DFT results

[r²SCAN+rVV10] Hg3Po2Br2 in I2_13: volume per atom = 32.3 Å³ per atom
[DFT-r2SCAN] TiV4Si3 in I4/mcm: volume per atom = 13.4 Å³ per atom